{"compound": "LaAgPbSb", "space_group": "P4/nmm", "system": "Zn substituting for Ag, 1 in 8", "method": "GGA-PBE", "cell length a [Å]": 4.657, "lattice parameter c [Å]": 10.13, "⟨d⟩ from the doped site to its 12 NNs [Å]": 3.233, "atomic volume change ΔΩ/Ω0 [%]": -0.293}
{"compound": "trigonal Te", "space_group": "P3121", "system": "neutral H interstitial, 27-atom cell", "method": "LDA", "maximum host-atom displacement Δr_max [Å]": 0.372}
{"compound": "MgCdZn2O4", "space_group": "Amm2", "method": "HSEsol", "calculated band gap Eg [eV]": 2.14}
{"compound": "NaAuF4", "space_group": "I4/mcm", "system": "neutral Na(i), supercell size: 24 atoms", "method": "LDA", "remark": "doubtful", "net spin magnetic moment per cell [Bohr magnetons]": 0.054, "maximum site-projected spin moment [Bohr magnetons]": 0.018}
{"compound": "HfTiSi4", "space_group": "C2/m", "method": "LDA", "average DOS within approximately ±0.4 eV of the Fermi level [states/eV per atom]": 0.269}
{"compound": "GeCSi6", "space_group": "Cm", "method": "GGA-PBE", "calculated band gap Eg [eV]": 0.00}
{"compound": "K2NaAlAs2", "space_group": "Ibam", "system": "(0 1 0) facet, slab thickness = 15.1 Å", "method": "HSE06@PBE", "conduction band minimum below the vacuum level [eV]": 1.09}
{"compound": "ordered Sb2Se1.5Te1.5", "space_group": "P1", "system": "neutral Te(Sb) (site 2 of 4), supercell size: 30 atoms", "method": "PBE+D3(BJ)", "mean outward relaxation of the nearest neighbours around the defect [Å]": 0.035, "maximum host-atom displacement Δr_max [Å]": 0.181}